wurtzite gallium nitride (P6$_3$mc), complex formed by fluorine at an interstitial site and an aluminum substitutional on gallium, charge 0, spin 1/2, about Cs symmetry, nucleus: Al with 1 F at 1.72 Å and 3 N at 1.87 to 1.88 Å, part of the defect, 3.11 Å from the atom with the most spin by PBEsol on HSE06 geometries (remark: this charge is never the stable one; the isotropic part lacks core polarization) → ²⁷Al isotropic hyperfine coupling constant -1.87 MHz, ²⁷Al anisotropic hyperfine constant b (A∥ = a + 2b) 0.63 MHz
wurtzite aluminum nitride, complex formed by a titanium substitutional on aluminum and a silicon substitutional on aluminum, charge 0, spin 1, about C1 symmetry, nucleus: Al with 4 N at 1.83 to 1.90 Å, 3.16 Å from the atom with the most spin by hybrid DFT (HSE06) (remark: the isotropic part lacks core polarization) → ²⁷Al isotropic hyperfine coupling constant 11.1 MHz, ²⁷Al anisotropic hyperfine constant b (A∥ = a + 2b) 0.83 MHz
corundum (alumina), scandium substitutional on aluminum, charge +1, spin 1/2, about C1 symmetry, nucleus: Al with 5 O at 1.78 to 1.97 Å, 2.4 Å from the atom with the most spin by hybrid DFT (HSE06) (remark: the isotropic part lacks core polarization) → ²⁷Al isotropic hyperfine coupling constant -12.1 MHz, ²⁷Al anisotropic hyperfine constant b (A∥ = a + 2b) 0.73 MHz